Relaxed structures from a DFT study of the step Pt(MeCp)Me3 → Pt(MeCp)Me2* + Me* on bare Mo(110)

They can include metastable forms, forms that only their symmetry keeps from distorting, and reference structures, such as a clean host or a free molecule. Many lattices were held, and may come from another functional. Learned potentials proposed many of the starting structures, and made any amorphous part.

A slab (9 C, 16 H, 64 Mo and 1 Pt atoms), relaxed in r2SCAN+rVV10 with the first 32 atoms held:
90
Lattice="10.8912 0 0 -3.6304 10.2683 0 0 0 21" pbc="T T F"
Mo 0.908 1.284 4.75
Mo 3.63 1.284 4.75
Mo 6.353 1.284 4.75
Mo 9.076 1.284 4.75
Mo 0 3.851 4.75
Mo 2.723 3.851 4.75
Mo 5.446 3.851 4.75
Mo 8.168 3.851 4.75
Mo -0.908 6.418 4.75
Mo 1.815 6.418 4.75
Mo 4.538 6.418 4.75
Mo 7.261 6.418 4.75
Mo -1.815 8.985 4.75
Mo 0.908 8.985 4.75
Mo 3.63 8.985 4.75
Mo 6.353 8.985 4.75
Mo 0 0 6.973
Mo 2.723 0 6.973
Mo 5.446 0 6.973
Mo 8.168 0 6.973
Mo -0.908 2.567 6.973
Mo 1.815 2.567 6.973
Mo 4.538 2.567 6.973
Mo 7.261 2.567 6.973
Mo -1.815 5.134 6.973
Mo 0.908 5.134 6.973
Mo 3.63 5.134 6.973
Mo 6.353 5.134 6.973
Mo -2.723 7.701 6.973
Mo 0 7.701 6.973
Mo 2.723 7.701 6.973
Mo 5.446 7.701 6.973
Mo 0.91 1.302 9.185
Mo 3.625 1.285 9.217
Mo 6.345 1.274 9.231
Mo 9.062 1.299 9.235
Mo 5.456 3.822 9.225
Mo -0.004 3.854 9.211
Mo 2.719 3.853 9.205
Mo 8.151 3.866 9.204
Mo -0.889 6.419 9.175
Mo 1.82 6.407 9.185
Mo 4.547 6.395 9.195
Mo 7.276 6.43 9.165
Mo -1.822 9.005 9.195
Mo 0.897 8.972 9.18
Mo 3.636 8.986 9.218
Mo 6.342 8.994 9.173
Mo 2.713 0.017 11.311
Mo 10.87 0.001 11.348
Mo 1.795 2.568 11.331
Mo 0.893 5.124 11.331
Mo 3.578 5.184 11.307
Mo -0.057 7.648 11.257
Mo -2.692 7.705 11.25
Mo 1.736 10.216 11.347
Mo -0.917 2.612 11.361
Mo 4.506 2.644 11.368
Mo 9.056 5.086 11.372
Mo 2.74 7.685 11.363
Mo 5.467 7.741 11.36
Mo 4.606 10.249 11.392
Mo 7.239 2.536 11.488
Mo 6.356 5.255 11.486
H 1.598 8.624 12.873
C 5.914 9.321 13.1
C 6.034 3.644 13.234
C 8.446 3.646 13.239
C 7.906 5.068 13.342
H 5.917 8.235 13.4
H 6.938 9.685 13.403
Pt 6.724 0.722 13.484
H 5.057 3.322 13.637
C 6.427 5.047 13.58
C 2.379 9.024 13.639
C 7.219 2.789 13.7
H 3.22 8.309 13.709
H 9.348 3.406 13.815
H 5.231 9.805 13.814
H 8.46 5.821 13.905
H 1.758 8.891 14.532
H 4.729 5.798 14.658
H 7.271 2.807 14.794
C 5.815 5.719 14.771
H 6.216 6.727 14.907
C 7.114 0.487 15.546
H 6.024 5.155 15.692
H 8.025 1.027 15.82
H 3.582 9.709 15.838
H 6.265 0.924 16.085

A slab (9 C, 16 H, 64 Mo and 1 Pt atoms), relaxed in rev-vdW-DF2 with the first 32 atoms held:
90
Lattice="10.8912 0 0 -3.6304 10.2683 0 0 0 21" pbc="T T F"
Mo 0.908 1.284 4.75
Mo 3.63 1.284 4.75
Mo 6.353 1.284 4.75
Mo 9.076 1.284 4.75
Mo 0 3.851 4.75
Mo 2.723 3.851 4.75
Mo 5.446 3.851 4.75
Mo 8.168 3.851 4.75
Mo -0.908 6.418 4.75
Mo 1.815 6.418 4.75
Mo 4.538 6.418 4.75
Mo 7.261 6.418 4.75
Mo -1.815 8.985 4.75
Mo 0.908 8.985 4.75
Mo 3.63 8.985 4.75
Mo 6.353 8.985 4.75
Mo 0 0 6.973
Mo 2.723 0 6.973
Mo 5.446 0 6.973
Mo 8.168 0 6.973
Mo -0.908 2.567 6.973
Mo 1.815 2.567 6.973
Mo 4.538 2.567 6.973
Mo 7.261 2.567 6.973
Mo -1.815 5.134 6.973
Mo 0.908 5.134 6.973
Mo 3.63 5.134 6.973
Mo 6.353 5.134 6.973
Mo -2.723 7.701 6.973
Mo 0 7.701 6.973
Mo 2.723 7.701 6.973
Mo 5.446 7.701 6.973
Mo 0.91 1.301 9.181
Mo 3.626 1.287 9.213
Mo 6.344 1.274 9.228
Mo 9.06 1.299 9.232
Mo 5.458 3.824 9.221
Mo -0.003 3.854 9.205
Mo 2.72 3.852 9.202
Mo 8.15 3.863 9.196
Mo -0.89 6.417 9.169
Mo 1.821 6.408 9.182
Mo 4.548 6.397 9.192
Mo 7.274 6.428 9.16
Mo -1.822 9.005 9.189
Mo 0.896 8.971 9.175
Mo 3.636 8.985 9.214
Mo 6.343 8.995 9.168
Mo -2.69 7.705 11.244
Mo 2.714 0.018 11.307
Mo 10.876 0 11.341
Mo 1.794 2.571 11.329
Mo 0.891 5.125 11.328
Mo 3.577 5.182 11.305
Mo -0.056 7.648 11.254
Mo 1.736 10.222 11.334
Mo -0.915 2.609 11.355
Mo 4.504 2.648 11.366
Mo 9.054 5.083 11.359
Mo 2.742 7.683 11.357
Mo 5.471 7.743 11.353
Mo 4.601 10.248 11.384
Mo 7.237 2.542 11.481
Mo 6.354 5.253 11.473
H 1.588 8.604 12.878
C 5.913 9.335 13.09
C 6.033 3.643 13.225
C 8.453 3.643 13.228
C 7.913 5.071 13.333
H 5.917 8.241 13.396
H 6.945 9.706 13.395
Pt 6.721 0.713 13.484
H 5.047 3.318 13.629
C 6.43 5.049 13.573
C 2.382 9.002 13.642
C 7.221 2.787 13.697
H 3.236 8.286 13.697
H 9.361 3.401 13.81
H 5.223 9.826 13.807
H 8.471 5.829 13.9
H 1.77 8.86 14.551
H 4.719 5.802 14.651
H 7.277 2.813 14.8
C 5.814 5.727 14.764
H 6.214 6.746 14.897
C 7.074 0.493 15.567
H 6.027 5.164 15.696
H 7.984 1.043 15.855
H 3.544 9.709 15.867
H 6.205 0.931 16.089

A slab (9 C, 16 H, 64 Mo and 1 Pt atoms), relaxed in PBEsol with the first 32 atoms held:
90
Lattice="10.8912 0 0 -3.6304 10.2683 0 0 0 21" pbc="T T F"
Mo 0.908 1.284 4.75
Mo 3.63 1.284 4.75
Mo 6.353 1.284 4.75
Mo 9.076 1.284 4.75
Mo 0 3.851 4.75
Mo 2.723 3.851 4.75
Mo 5.446 3.851 4.75
Mo 8.168 3.851 4.75
Mo -0.908 6.418 4.75
Mo 1.815 6.418 4.75
Mo 4.538 6.418 4.75
Mo 7.261 6.418 4.75
Mo -1.815 8.985 4.75
Mo 0.908 8.985 4.75
Mo 3.63 8.985 4.75
Mo 6.353 8.985 4.75
Mo 0 0 6.973
Mo 2.723 0 6.973
Mo 5.446 0 6.973
Mo 8.168 0 6.973
Mo -0.908 2.567 6.973
Mo 1.815 2.567 6.973
Mo 4.538 2.567 6.973
Mo 7.261 2.567 6.973
Mo -1.815 5.134 6.973
Mo 0.908 5.134 6.973
Mo 3.63 5.134 6.973
Mo 6.353 5.134 6.973
Mo -2.723 7.701 6.973
Mo 0 7.701 6.973
Mo 2.723 7.701 6.973
Mo 5.446 7.701 6.973
Mo -0.891 6.417 9.144
Mo 7.276 6.43 9.136
Mo 6.345 8.993 9.14
Mo 0.909 1.303 9.157
Mo 3.627 1.286 9.189
Mo 6.341 1.277 9.193
Mo 9.062 1.301 9.205
Mo 2.722 3.85 9.179
Mo 5.457 3.823 9.197
Mo -0.003 3.854 9.181
Mo 8.152 3.865 9.17
Mo 1.82 6.403 9.157
Mo 4.546 6.395 9.169
Mo -1.822 9.006 9.166
Mo 0.897 8.969 9.152
Mo 3.634 8.985 9.189
Mo -0.058 7.643 11.2
Mo -2.691 7.706 11.198
Mo 2.711 0.02 11.256
Mo -0.915 2.62 11.305
Mo 1.792 2.572 11.276
Mo 4.511 2.654 11.32
Mo 0.9 5.125 11.274
Mo 9.055 5.085 11.309
Mo 3.582 5.186 11.257
Mo 2.75 7.685 11.311
Mo 5.479 7.744 11.306
Mo 1.729 10.212 11.297
Mo 4.601 10.252 11.313
Mo 7.25 10.261 11.288
Mo 7.237 2.54 11.426
Mo 6.362 5.254 11.427
H 1.508 8.663 12.71
C 5.894 9.346 12.979
C 6.036 3.618 13.133
C 8.449 3.623 13.137
C 7.903 5.047 13.252
H 5.895 8.253 13.318
H 6.915 9.737 13.314
Pt 6.733 0.719 13.403
H 3.23 8.288 13.435
H 5.043 3.286 13.53
C 6.425 5.02 13.506
C 2.378 9.03 13.454
C 7.223 2.768 13.62
H 9.362 3.378 13.714
H 5.168 9.852 13.667
H 8.462 5.807 13.82
H 1.799 8.821 14.373
H 4.715 5.746 14.589
H 7.28 2.81 14.724
C 5.813 5.682 14.699
H 6.2 6.708 14.826
C 6.961 0.507 15.479
H 6.036 5.125 15.632
H 7.86 1.04 15.835
H 3.389 9.722 15.794
H 6.069 0.965 15.948
